LAK on r2SCAN geometries predicts that a Zn atom (bonded to 4 O; 3.87 Å from the defect) at an O vacancy holding one H (charge -1; as H on metal; the missing O was bonded to 1 In and 2 Ga; nearest metals Ga at 1.5 Å, Zn at 1.6 Å, Zn at 2.3 Å, Ga at 2.5 Å and Ga at 3.0 Å) in amorphous InGaZnO<sub>4</sub> (a-InGaZnO<sub>4</sub>) (remark: such values missed their lab check; a learned potential made the glass; metals trap two of the electrons, and in HSE06 such forms are almost never as stable as charge +1; the sign means little, as η is near 1) has a quadrupole coupling C_Q of ⁶⁷Zn of 20.1 MHz.